First-principles data

- InGa2N3(100) in Cmc2_1, 9.9 Å thick film: PBEsol+D3(BJ) (remark: doubtful: it includes the strain energy of another functional's geometry) specific surface energy 2.13 J/m^2
- FePd in R-3m, (11-20) surface, 6.8 Å film: MEAM (force field) specific surface energy 2.03 J/m^2